1. Rb2LiAlCl6 (Fm-3m): MACE-MPA-0 (machine-learned potential) mean atomic volume 25.0 Å^3/atom
2. Ga3B4P7 (R3m): PET-OMat-S (machine-learned potential) mean atomic volume 15.4 Å^3/atom